Computed values

Within HSE06+D3(BJ), ordered As2Te2Se0.5S0.5 in P2/m, monoclinic is found to have an average electron effective mass of 0.10 mₑ.
AlGaSe3 in Cc, monoclinic was studied in LDA, where its average electron effective mass equals 0.37 mₑ.
Within GGA-PBEsol, Rb2MgCdAs2 in P-4m2 is found to have an average electron effective mass of 0.08 mₑ.
Within GGA-PBEsol, CuMgZnAlTe4 in I-4 is found to have an average electron effective mass of 0.12 mₑ.
Within r²SCAN, SrMgO2 in P3_121, trigonal is found to have an average electron effective mass of 0.41 mₑ.
Within mBJ, K5AuO2Se in P4/mmm, tetragonal is found to have an average electron effective mass of 1.16 mₑ.
Within r²SCAN, CuInGa4Se8 in P-42m, tetragonal is found to have an average electron effective mass of 0.14 mₑ.
Within r2SCAN+rVV10, ordered In0.2Ga0.8P0.6As0.4 in R3m, rhombohedral is found to have an average electron effective mass of 0.16 mₑ.
Mg2TaN3 in C2/m, monoclinic was studied in optB88-vdW, where its average electron effective mass equals 0.43 mₑ.
Within HISS, ordered In0.25Ga0.5Al0.25Sb0.75As0.25 in P1, triclinic is found to have an average electron effective mass of 0.14 mₑ.
ordered Mg0.2Zn0.8Se0.2Te0.8 in Imm2, orthorhombic was studied in r²SCAN, where its average electron effective mass equals 0.14 mₑ.
Within r²SCAN, Li3NbSe2Te2 in Cmm2, orthorhombic is found to have an average electron effective mass of 1.45 mₑ.
Li2LaLuTe4 in P2/m, monoclinic was studied in AM05 (remark: doubtful), where its average electron effective mass equals 0.35 mₑ.
Within r²SCAN, Al6C3TeS2 in C2, monoclinic (remark: doubtful: the gap is so narrow that the bands may be inverted) is found to have an average electron effective mass of 0.24 mₑ.
Within GGA-PBEsol, AuSnAs in R3m, rhombohedral (remark: doubtful) is found to have an average electron effective mass of 0.07 mₑ.
Within rSCAN, LiMgGaO3 in Imm2, orthorhombic is found to have an average electron effective mass of 0.35 mₑ.
SrCaMgP2 in Cmc2_1, orthorhombic was studied in LDA, where its average electron effective mass equals 0.32 mₑ.
ordered Ga0.5Al0.25In0.25As0.75Sb0.25 in Cm, monoclinic was studied in AK13, where its average electron effective mass equals 0.09 mₑ.
Cd5MgS4Se2 in Pmm2, orthorhombic was studied in GGA-PBEsol, where its average electron effective mass equals 0.12 mₑ.
Within r²SCAN, ordered Mg0.4Zn0.6S0.2Se0.8 in Cm, monoclinic is found to have an average electron effective mass of 0.17 mₑ.
Within GGA-PBEsol, BaSrNBr in R3m, rhombohedral is found to have an average electron effective mass of 0.64 mₑ.
Within r2SCAN+SOC, ordered Ga0.2Al0.8P0.2Sb0.8 in R3m, rhombohedral is found to have an average electron effective mass of 0.14 mₑ.
Within r²SCAN, BaCaBiTaO6 in R3, rhombohedral (remark: doubtful) is found to have an average electron effective mass of 1.17 mₑ.
Within optB86b-vdW, Mg2LuNbO6 in R3, rhombohedral (remark: doubtful) is found to have an average electron effective mass of 2.22 mₑ.
Ca4AsSbO in I4mm, tetragonal was studied in vdW-DF, where its average electron effective mass equals 0.26 mₑ.
Within r2SCAN+SOC, ordered CdSiP0.5As1.5 in C2, monoclinic is found to have an average electron effective mass of 0.13 mₑ.
Within GGA-PBEsol, Ba2V2O7 in C2/m, monoclinic (remark: doubtful) is found to have an average electron effective mass of 2.29 mₑ.
ordered Cd0.2Hg0.4Zn0.4Te in R3m, rhombohedral was studied in LDA, where its average electron effective mass equals 0.03 mₑ.
Within LDA, Sc2Se2Te in Immm, orthorhombic (remark: doubtful: the gap is so narrow that the bands may be inverted) is found to have an average electron effective mass of 0.36 mₑ.
Within r²SCAN, CsMgAgS2 in Cmme, orthorhombic is found to have an average electron effective mass of 0.46 mₑ.
Within GGA-PBEsol, Si2GeS6 in Fdd2, orthorhombic is found to have an average electron effective mass of 0.88 mₑ.
KCuO in Cmcm, orthorhombic was studied in GGA-PBEsol (remark: doubtful), where its average electron effective mass equals 1.16 mₑ.